First-principles data

Task: estimate the RPBE result for Sn substituting for Al at the Σ5 (310)[001] symmetric tilt grain boundary in RhAl with the CsCl structure (one solute atom per 0.84 nm²) (remark: not checked against measurements).
Answer: segregation energy at the most stable site, relative to a substitutional site in bulk RhAl (negative = favorable segregation) -1.45 eV